First-principles data

Calculations on GePS (Pnma) with HSE06 hybrid DFT yield a position of the strongest Raman peak above 50 cm⁻¹ (HSE06) of 308 cm⁻¹, a HSE06 Raman efficiency of the most intense line above 50 cm⁻¹ of 3220.5 10⁻⁹ per cm and steradian, a total Raman dS/dΩ (HSE06, non-LO modes with ω > 50 cm⁻¹) of 11481.4 10⁻⁹ per cm and steradian, an area of the dominant Raman line normalised to that of the whole spectrum, from the HSE06 hybrid functional of 28 % and a highest Γ-point phonon frequency without LO–TO splitting (HSE06) of 463 cm⁻¹.